Simulation summary

hydroxylated monoclinic HfO2(-111), with 2.3 terminal OH and 2.3 bridging OH per nm², reaction O-H* + Hf(MeCp)2Me(OMe) → O-Hf(MeCp)2(OMe)* + CH4 (first ligand exchange), 1.31 nm² cell by r²SCAN+rVV10 (remark: other bonds change too) -> transition-state interatomic distance of the H–C bond made in the reaction 1.46 Å, transition-state interatomic distance of the Hf–O bond made in the reaction 2.10 Å, d(O–H) at the TS (bond cleaved) 1.14 Å, d(Hf–C) at the TS (bond cleaved) 2.64 Å, lower bound on the TS imaginary frequency 920 1/cm
a-SiO2 with 4.1 OH/nm², reaction O-H* + SiMe3(NEt2) → O-SiMe2(NEt2)* + CH4 (first ligand exchange), 1.45 nm² cell by r²SCAN+rVV10 (remark: one patch of a glass that a learned potential made) -> transition-state interatomic distance of the H–C bond made in the reaction 1.26 Å, transition-state interatomic distance of the Si–O bond made in the reaction 3.18 Å, d(O–H) at the TS (bond cleaved) 1.41 Å, d(Si–C) at the TS (bond cleaved) 2.12 Å, lower bound on the TS imaginary frequency 670 1/cm
a-InGaZnO4 with 6.9 OH/nm², reaction O-Mg(C5H5)* + H2O → O-Mg(OH)* + CpH (co-reactant's ligand exchange; following O-H* + MgCp2 → O-Mg(C5H5)* + CpH; the grafted Mg is bonded to one O and one OH of the surface), 1.16 nm² cell by r²SCAN+rVV10 (remark: one patch of a glass that a learned potential made) -> transition-state interatomic distance of the H–C bond made in the reaction 1.28 Å, transition-state interatomic distance of the Mg–O bond made in the reaction 1.94 Å, d(O–H) at the TS (bond cleaved) 1.42 Å, TS bond length r(Mg–C), shortest of 5 bonds broken in the reaction 2.43 Å, length of the longest of 5 scissile Mg–C bonds in the TS geometry 3.07 Å, lower bound on the TS imaginary frequency 625 1/cm